Computed values

1. ScIn(BO₃)₂ (R3̄), T = 300 K: r2SCAN lattice thermal conductivity κL in the a direction 15 W/mK, κL,b 15 W/mK, c-axis lattice thermal conductivity 13 W/mK
2. β-TeI, T = 600 K: r²SCAN+rVV10 κL,b 0.90 W/mK
3. BaDy₂O₄ (Pnma), T = 600 K: r2SCAN lattice thermal conductivity κL in the a direction 2.3 W/mK, κL,b 4.5 W/mK, c-axis lattice thermal conductivity 2.1 W/mK
4. CuMg₂InS₄ (I4̄2m), T = 600 K: r2SCAN lattice component of thermal conductivity (κl) 3.6 W/mK, lattice thermal conductivity κl in the absence of isotopic disorder 3.6 W/mK, κph with boundary scattering for 100 nm grains 2.3 W/mK, lattice contribution to the thermal diffusivity 2.0 mm²/s, CV 1.83 MJ/(m³ K), specific-heat-weighted anharmonic phonon linewidth in percent of frequency 5.6
5. Ca₂PdF₆ (Cmce), T = 600 K: r2SCAN lattice component of thermal conductivity (κl) 2.2 W/mK, lattice thermal conductivity κl in the absence of isotopic disorder 2.2 W/mK, κph with boundary scattering for 100 nm grains 1.9 W/mK, lattice contribution to the thermal diffusivity 0.73 mm²/s, CV 2.96 MJ/(m³ K), specific-heat-weighted anharmonic phonon linewidth in percent of frequency 6.7
6. Mg₁₄CoVO₁₆ (P4/mmm), T = 300 K: r²SCAN+U lattice component of thermal conductivity (κl) 31 W/mK, lattice thermal conductivity κl in the absence of isotopic disorder 33 W/mK, κph with boundary scattering for 100 nm grains 14 W/mK, lattice contribution to the thermal diffusivity 9.5 mm²/s, CV 3.30 MJ/(m³ K), specific-heat-weighted anharmonic phonon linewidth in percent of frequency 0.76
7. MnGaCr₄S₈ (F4̄3m), T = 600 K: r2SCAN (remark: metallic, and in good metals electrons carry most of the heat; the lattice part leaves out scattering by electrons, so may be too high) lattice component of thermal conductivity (κl) 5.0 W/mK, lattice thermal conductivity κl in the absence of isotopic disorder 5.0 W/mK, κph with boundary scattering for 100 nm grains 3.2 W/mK, lattice contribution to the thermal diffusivity 2.3 mm²/s, CV 2.21 MJ/(m³ K), specific-heat-weighted anharmonic phonon linewidth in percent of frequency 1.9
8. GdYScSbO₇ (Imma), T = 300 K: r2SCAN lattice thermal conductivity κL in the a direction 2.4 W/mK, κL,b 2.5 W/mK, c-axis lattice thermal conductivity 2.0 W/mK
9. CaB₂C₆ (Fmm2), T = 300 K: r2SCAN lattice thermal conductivity κL in the a direction 84 W/mK, κL,b 10 W/mK, c-axis lattice thermal conductivity 74 W/mK
10. BaSrMgAs₂ (Cmc2₁), T = 600 K: r²SCAN+rVV10 lattice component of thermal conductivity (κl) 1.1 W/mK, lattice thermal conductivity κl in the absence of isotopic disorder 1.1 W/mK, κph with boundary scattering for 100 nm grains 0.85 W/mK, lattice contribution to the thermal diffusivity 0.79 mm²/s, CV 1.35 MJ/(m³ K), specific-heat-weighted anharmonic phonon linewidth in percent of frequency 3.8
11. ZnIn₂GeN₄ (I4̄2m), T = 300 K: r2SCAN lattice component of thermal conductivity (κl) 39 W/mK, lattice thermal conductivity κl in the absence of isotopic disorder 40 W/mK, κph with boundary scattering for 100 nm grains 14 W/mK, lattice contribution to the thermal diffusivity 17 mm²/s, CV 2.32 MJ/(m³ K), specific-heat-weighted anharmonic phonon linewidth in percent of frequency 0.76
12. Rb2YBiSe4 (P2/m), at 600 K: r²SCAN+rVV10 lattice thermal conductivity κL in the a direction 1.1 W/mK, κL,b 1.2 W/mK, c-axis lattice thermal conductivity 0.80 W/mK
13. NiGa(BO₃)₂ (P1̄), T = 300 K: r²SCAN+U lattice thermal conductivity κL in the a direction 16 W/mK, κL,b 14 W/mK, c-axis lattice thermal conductivity 13 W/mK
14. AgScSnSe₄ (Imma), T = 300 K: r²SCAN+rVV10 lattice component of thermal conductivity (κl) 1.8 W/mK, lattice thermal conductivity κl in the absence of isotopic disorder 1.9 W/mK, κph with boundary scattering for 100 nm grains 1.2 W/mK, lattice contribution to the thermal diffusivity 1.2 mm²/s, CV 1.57 MJ/(m³ K), specific-heat-weighted anharmonic phonon linewidth in percent of frequency 3.4
15. Sr8RhSi2O14 (C2), at 300 K: r2SCAN lattice thermal conductivity κL in the a direction 1.1 W/mK, κL,b 1.0 W/mK, c-axis lattice thermal conductivity 0.87 W/mK
16. YInSe₃ (R3m), T = 300 K: r²SCAN+rVV10 lattice component of thermal conductivity (κl) 6.3 W/mK, lattice thermal conductivity κl in the absence of isotopic disorder 6.4 W/mK, κph with boundary scattering for 100 nm grains 4.0 W/mK, lattice contribution to the thermal diffusivity 4.5 mm²/s, CV 1.39 MJ/(m³ K), specific-heat-weighted anharmonic phonon linewidth in percent of frequency 1.2